Calculations on HCl* + O* → OH* + Cl* on an Co/Si-terminated CoSi2(110) slab with r2SCAN+rVV10//rev-vdW-DF2 (remark: not checked against measurements) yield a ΔE_rxn (species adsorbed separately) of -0.65 eV.
Calculations on a Ti dopant on an Al site in AlAs (q = +1, defect density 1×10²⁰ cm⁻³, RTA at 300 K, without phonon-carrier scattering) with HSE06 (partly with r2SCAN force constants) + T-matrix and Boltzmann transport (remark: the same calculation in r2SCAN missed its lab check on dopants that give free carriers; the defect's scattering is probably a little low) yield a cut-off frequency below which phonon modes account for 50% of the lattice heat conduction of 1.8 THz and a phonon MFP Λ at κ_cum/κL = 50% of 250 nm.
Calculations on a surface N atom (bonded to 2 Si, and to Hf of the adsorbate; 1.5 Å below the adsorbate-free surface's top heavy atom) beside the adsorbed product of the step N-H* + N-HfCl3* → (N)2HfCl2* + HCl (earlier: HfCl4 binds at N-H and loses Cl as HCl) on (0001) surface of β-Si3N4 with NH2 and NH coverages of 6.0 and 6.0 nm⁻² (at a coverage of 0.67/nm²) with r2SCAN ΔSCF on r2SCAN+rVV10 geometries (remark: its lab check passed, but had no case like this; the product may have lower forms) yield an EB(N 1s) (adsorbate-free surface E_vac = 0, calibrated to one experimental line) of 399.84 eV, a N 1s BE shift from the substrate signal of -0.58 eV, a N 1s XPS shift due to initial-state effects, measured from the substrate's own peak of -0.50 eV and a ΔBE_final(N 1s) vs. substrate peak of -0.08 eV.
With DLPNO-CCSD(T)/CBS//B3LYP-D4 plus ωB97M-V/SMD solvation, we obtain for Si–H bond cleavage by H2O in the SiH2(GeH3)–H cluster model of SiGe in aqueous solution (microsolvated by 3 additional waters, in pure water, direct adduct-free channel) (remark: this method missed its lab check; the change with temperature is unreliable) a log10(k_Eyring/s⁻¹) per bond at 80 °C in pure water of -10.0 and a log10(k_Eyring/s⁻¹) per bond at 160 °C in pure water of -7.3.
Calculations on the β-Mo2N(001) surface reaction MoO(OH)(ad) + H(ad) → MoO(ad) + H2O(ad) (Mo/N termination) with harmonic transition-state theory on r2SCAN+rVV10//rev-vdW-DF2 (remark: the same calculation in rev-vdW-DF2 missed its lab check on barriers; the program warned about an electronic state; the saddle is only one stage's, and another may be higher; DFT didn't follow the whole path) yield a log₁₀(k1/s⁻¹), forward step, per site with θ = 1 for each adsorbed reactant, T = 200 °C of -12.3, a log₁₀(k1/s⁻¹), forward step, per site with θ = 1 for each adsorbed reactant, T = 300 °C of -7.8, a log₁₀(k1/s⁻¹), forward step, per site with θ = 1 for each adsorbed reactant, T = 400 °C of -4.7 and a log10 of the reverse rate coefficient in s⁻¹ per surface site at 300 °C, for unit coverages of the reacting species of 11.4.
Calculations on gaseous Mo(OMe)3⁻ (triplet, anion of: trimethoxomolybdenum) with PBE0-D3(BJ)//ωB97X-D3(BJ) yield an E_elec(S = 2) − E_elec(S = 1) of 0.06 eV.
Calculations on the aqueous half-reaction [TiO(H2O)5]²⁺ + e⁻ ⇌ [Ti(OH)2(H2O)4]⁺ with ωB97M-V/SMD//B3LYP-D4 with no outer waters and a literature proton hydration energy (remark: this method missed its lab check; the method's mean absolute error on like measurements is 0.49 V) yield an E°_red (vs. SHE) of 0.24 V.
Calculations on sphalerite-structure GaN:Sc (50 at.% of cations) (no applied stress, one SQS realization with cell contents Ga24Sc24N48) with DFT (r2SCAN) (remark: not checked against measurements) yield a total energy relative to the wurtzite structure of 103.7 meV per formula unit.
With hybrid DFT (HSE06), we obtain for an Er dopant on a Zr site in polar orthorhombic ZrO2 (Δμi = 0 for all elements, relative to the elemental phases) (remark: a hybrid suits this metal reservoir poorly; the guest's 4f shell is frozen; not checked against measurements) a defect formation energy at mid-gap of 0.75 eV, a most stable charge state with the Fermi level at midgap of -1 e, a formation energy E_f of the defect with charge +1 for a Fermi level at the top of the valence band of 1.80 eV and a formation energy E_f of the defect with charge -1 for a Fermi level at the top of the valence band of 3.51 eV.
Calculations on tetragonal P42/nmc Hf0.5Zr0.5O2 with La substituting 6.25% of the cation sites and charge-compensating vacancies on 1.56% of the O sites (epitaxially strained to the (111) plane of the polar phase at +1% biaxial strain, in its own lowest-energy orientation, single Hf15Zr15La2O63 SQS) with DFT (PBEsol) (remark: the same calculation in r2SCAN+rVV10 missed its lab check; the tetragonal cell is distorted, and is tetragonal only on average) yield a relative energy with respect to the ferroelectric Pca2_1 film of 9.9 meV per formula unit.
Calculations on a Zn dopant on an Al site in AlNi (Pm-3m) with r2SCAN + defect scattering theory (remark: not checked against measurements) yield a residual resistivity per atomic percent in the dilute limit of 0.409 μΩ cm per at.%.
Calculations on wurtzite GaN with Ca on 8.33% of the cation sites and Ti on 8.33% of the cation sites ((0001) film at -2% biaxial strain, one quasi-random Ga40Ca4Ti4N48 cell) with r2SCAN+rVV10 yield a mean BEC of N perpendicular to c of -2.70 e and a mean Z*33 of N (3 ∥ c) of -2.87 e.